Computed values

Crystal & Space group & System & Functional & Remark & Result \\
\hline
Pb3Te2Br2 & C2/m & -0.75% (001) biaxial strain & r²SCAN & - & unit cell dimension a 15.06 Å; cell length b 4.545 Å; unit-cell edge length c 7.977 Å; theoretical density 6.497 g cm⁻³; mean nearest-neighbour (NN) spacing 3.084 Å; shortest Pb nearest-neighbour distance 3.046 Å \\
Ni3AgSn2Sb & Cm & - & MACE-MPA-0 (machine-learned potential) & - & G_VRH 33.24 GPa; E_VRH 88.58 GPa; polycrystalline Poisson's ratio ν (Hill average) 0.332; polycrystalline longitudinal sound velocity 3.925 km/s; isotropic aggregate VS 1.967 km/s; elastic Debye temperature θD 251.8 K \\
PdIn & P6/mmm & - & SCAN+rVV10 & - & volume per atom 20.0 Å^3/atom \\
Na2ZnBr2I2 & P1 & - & PBEsol & - & volume per atom 36.2 Å^3/atom \\
Mg3SnSi2O8 & C2/m & -2% (100) biaxial strain & evGW0@PBEsol & - & calculated energy band gap 3.87 eV \\
La2ScInO6 (lanthanum scandium indium oxide) & P21/c & external pressure of 9 GPa & WC & - & calculated smallest direct gap 3.932 eV \\
KBaAs (potassium barium arsenide) & P-62m & keeping the KBaSb lattice & MS2 & - & electron effective mass m* 0.15 m_e \\
Ba4Pd4Li3AuZn4 & R3m & - & BEEF-vdW & - & D(E) averaged from about 0.4 eV below to about 0.4 eV above EF 0.511 states/eV per atom \\
AuPbBi intermetallic & F-43m & - & MACE-MPA-0 (machine-learned potential) & without LO-TO splitting & top zone-centre optical mode 78 cm^-1 \\
Co2NiAg3 intermetallic & P3m1 & +2% (0001) biaxial strain, out-of-plane dimension fixed & OFR2 & - & calculated energy band gap 0.00 eV \\
Sn2Zr2Se7Te & Pm & - & vdW-DF2 & - & calculated energy band gap 0.00 eV \\
ScHfAu4Si2 (scandium hafnium gold silicide) & Amm2 & -2.4% (001) biaxial strain, out-of-plane dimension fixed & optB88-vdW & - & calculated energy band gap 0.00 eV \\